Task: estimate the rev-vdW-DF2 result for RuCl2(CO)3 on B-precovered Ru(0001) (23.6 B/nm²) (surface cell area 1.02 nm²) (remark: the surface itself rearranges; the layer has a lower arrangement that the search missed; the search may have missed a lower arrangement of the layer).
Answer: shortest adsorbate-to-substrate Ru–B bond distance 2.29 Å, shortest adsorbate-to-substrate Cl–B bond distance 1.89 Å, longest Ru-C bond length in the adsorbate 1.95 Å, d(C–O) in the adsorbate 1.15 Å and longest Ru-Cl bond length in the adsorbate 2.53 Å